{"formula": "SnZr2Se3S3", "sg": "P1", "xc": "MACE-MPA-0+D3(BJ) (machine-learned potential)", "bulk modulus B [GPa]": 34}
{"formula": "AuMg3Zn2", "sg": "Amm2", "xc": "HSE06", "bulk modulus B [GPa]": 63}
{"formula": "LaSnP2", "sg": "P4/mmm", "xc": "PBEsol", "bulk modulus B [GPa]": 73}
{"formula": "ordered Na2AuP0.5As0.5", "sg": "Amm2", "xc": "PET-OMat-S (machine-learned potential)", "bulk modulus B [GPa]": 28}
{"formula": "BaSr4N2S2", "sg": "C2/m", "xc": "SevenNet-0+D3(BJ) (machine-learned potential)", "bulk modulus B [GPa]": 44}
{"formula": "BeMg2ZnSeTe3", "sg": "Amm2", "xc": "HSE06", "bulk modulus B [GPa]": 47}
{"formula": "Hf2GaC", "sg": "R-3m", "xc": "HISS", "bulk modulus B [GPa]": 153}
{"formula": "Ti3TeSe5", "sg": "P31m", "xc": "rVV10", "bulk modulus B [GPa]": 36}